Computed values

[Quantum ESPRESSO (PBE, charged gate)] Cl|Ge5|NC at −2% strain with 25×10¹² electrons per cm²: electric-field-induced change in E_g = -13 meV, V_g = 0.980 V, capacitance-equivalent oxide thickness = 1.49 nm